Calculated properties

| Crystal | Symmetry | Case | Functional | Remark | Result |
|---|---|---|---|---|---|
| FePSe3 | R-3, no. 148 | biaxial ε∥ = -1%, (0001) plane | PBE+D3(BJ) | doubtful | out-of-plane strain normal to (0001) 1.881 % |
| Mn3Pt3SbP2 | P-6, no. 174 | - | PBE | - | N(E) within ~0.2 eV of EF 0.476 states/eV per atom; spin polarization near EF 6.18 %; largest local spin magnetic moment μ_spin 3.599 μ_B |
| aluminum tantalum niobium oxide Al2TaNbO8 | Cm, no. 8 | biaxial ε∥ = +0.75%, (001) plane | PBE | - | d_max from Al to its first coordination shell 1.998 Å; out-of-plane strain normal to (001) -0.445 % |
| MnReS4 | P-1 | -2.25% uniaxial strain along [001], other dimensions held | PBE+D3(BJ) | - | average nearest-neighbor distance ⟨dNN⟩ 2.278 Å; shortest S nearest-neighbour distance 2.228 Å; d_max from S to its first coordination shell 2.458 Å |
| Hg5Se4Te | I-4m2 | - | PBEsol | - | unit-cell edge length a 4.414 Å; unit cell dimension c 30.90 Å; density 7.981 g cm⁻³; average nearest-neighbor distance ⟨dNN⟩ 2.682 Å; shortest Se nearest-neighbour distance 2.667 Å; d_max from Se to its first coordination shell 2.675 Å |
| KNbO3 | Pm-3m | +1.5% shear strain between [001] and [110] | HSE03 | - | theoretical minimum direct band gap 3.045 eV |
| barium titanium ruthenium oxide Ba2TiRuO6 | Fm-3m, no. 225 | - | PBE | doubtful | spin polarization near EF -85.81 % |
| Sc4GaN5 | R-3m | - | PBE | - | hole effective mass mh* harmonically averaged over directions 0.621 mₑ |